Simulation summary

With r2SCAN+rVV10, we obtain for an MFM capacitor at V = 0 (film: Pca21 Hf0.5Zr0.5O2 (001), both electrodes: Mo (110)) (4 cation planes thick, ordered alloy, bcc Mo strained to fit the film, abrupt single-domain model, polarization counted from cubic fluorite, at the interface that the polarization points toward) (remark: not checked against measurements; the film reconstructed here) an interfacial Zr–Mo contact density (Zr in the film, Mo in the electrode) of 13.9 per nm², a shortest Zr(film)–Mo(electrode) distance of 2.80 Å and a mean contact distance d(Zr_film–Mo_electrode) of 3.18 Å.